ferroelectric LiTaO3 (R3c), B on Ta's site
functional: DFT (r2SCAN)
remark: this charge state isn't settled
μ_B in the PAW sphere at defect charge state q = +3: 0.00 Bohr magnetons

In1 La1 Ni1 (P6̄2m), r2SCAN-optimized geometry
functional: LAK + Boltzmann transport with a constant mean free path
remark: not checked against measurements
Δρ⊥/ρ0 (orbital, averaged over three axes, Bλ = 100 T·nm): 2.5 %
Δρ⊥/ρ0 (orbital, averaged over three axes, Bλ = 1000 T·nm): 64 %
orbital magnetoresistance with field parallel to current (average of three axes, B times mean free path = 100 T nm): 1.3 %
orbital magnetoresistance with field parallel to current (average of three axes, B times mean free path = 1000 T nm): 25 %

Cl-adsorbed β-Si₃N₄(101̄0) (3.0 atoms/nm² added to the pristine surface), reaction 1/2 Cl2(g) → Cl(surface), surface area of 1.32 nm² per cell
functional: RPBE//r2SCAN+rVV10
remark: not checked against measurements; a rebuilt layer, which a real surface needn't reach
average reaction energy from zero to this coverage: -2.86 eV
average reaction energy from 1.5 per nm² to this coverage: -2.73 eV

single gas-phase pair of neutral Ca and Se atoms, state: lowest found, energy reference: free atoms
functional: scalar-relativistic MP2
remark: not checked against measurements
V(r = 1.6 Å): 10.34 eV
V(r = 1.8 Å): 2.880 eV
V(r = 2 Å): -0.843 eV
V(r = 2.2 Å): -2.470 eV

zero-bias MIM junction of FE ZrO₂(001) (Pca2_1) with Nb(110) on both sides, 8 cation layers thick, bcc Nb strained to match the film, single domain with abrupt interfaces, polarization relative to cubic fluorite
functional: r2SCAN+rVV10
remark: the same calculation in HSE06 missed its lab check
electron Schottky barrier height with polarization pointing away from the interface: 0.98 eV
electron SBH at the interface on the head side of the polarization vector: 0.67 eV
p-type SBH (polarization away from the interface): 3.45 eV
hole Schottky barrier height with polarization pointing toward the interface: 3.76 eV

Si (silicon), Cl_{Si} center
functional: DD-RSH-CAM
E_ZPL (hole capture, initial charge 0): 0.81 eV

LaCoGe3 (I4mm), r2SCAN structure
functional: LAK
average carrier speed at the Fermi level: 5.42 ×10⁵ m/s

non-crystalline HfO₂, reaction Hf-O + NH3 → Hf-NH2 + H-O of one molecule with one Hf-O bond, one reaction site selected for a low transition state, bond length 3.55 Å, 6 O on the attacked Hf, 3 Hf on the leaving O, angles to that bond at O of 85°, 95° and 126°
functional: r2SCAN+rVV10
remark: not checked against measurements; a learned potential made the glass; other bonds change too; the search is unsure in glasses with a metal; counted from a lower form of the glass
energy of the pre-reaction complex relative to the gas-phase molecule and the bare glass: 0.25 eV

Cu₂O(100) slab with 5.6 bridge-bonded OH per nm² (native Cu oxide model), reaction [C6H6N]* + MoCl5 → Cl* + [C6H6N]MoCl4 at a full inhibitor layer of aniline (bound by aniline + OH* → C6H6N* + H2O; 4.2 per nm²), 1.43 nm² slab cell, gas phase at 10 Pa
functional: transition-state theory on HSE06-D3(BJ)//r2SCAN+rVV10
remark: not checked against measurements; a surface atom is drawn up, over an unknown barrier; from a constrained structure, not a true saddle; its electronic state is in doubt; with estimated vibrations
decadic logarithm of the reaction probability per incident molecule at 400 °C: -15.1

a-In–Ga–Zn–O with cation ratio In:Ga:Zn = 2:1:1, O atom (bonded to 1 Ga and 3 Zn; 3.44 Å from the defect) at interstitial H (charge -1; as a hydroxyl; nearest metals Ga at 2.4 Å, In at 2.7 Å, In at 2.9 Å, Zn at 2.9 Å and In at 3.1 Å)
functional: DFT (r2SCAN)
remark: not checked against measurements; a learned potential made the glass; the structure isn't a minimum in HSE06; it may ionize in a larger cell; metals trap two of the electrons, and in HSE06 such forms are almost never as stable as charge +1; includes a lasting rearrangement of the glass; without the cell's charged background, about 0.2 eV higher per unit of positive charge; with the core hole its sign may differ
O 1s XPS binding energy shift (initial-state approximation) referenced to the mean of all O sites in the defect-free film: 0.26 eV
initial-state chemical shift of the O 1s XPS binding energy from the same atom's defect-free value: -0.23 eV

cubic perovskite CsAuCl₃, r2SCAN-optimized geometry
functional: PBEsol + Boltzmann transport with a constant mean free path
remark: the same calculation in r2SCAN missed its lab check; without dispersion, so weakly bound layers or chains may lie too far apart
weak-field ordinary Hall coefficient at 295 K: 4.99 ×10⁻¹⁰ m³/C

low-density amorphous InGaZnO₄ (4.75 g/cm³), In atom (bonded to 5 O; 3.92 Å from the defect) at an O vacancy (charge 0; the missing O was bonded to 2 In, 1 Ga and 1 Zn; nearest metals Zn at 1.8 Å, Ga at 1.9 Å, In at 2.6 Å, In at 2.6 Å and Ga at 3.3 Å)
functional: LAK on r2SCAN geometries
remark: such values missed their lab check, which had only other elements; a learned potential made the glass; the sign means little, as η is near 1
C_Q(¹¹⁵In): -230 MHz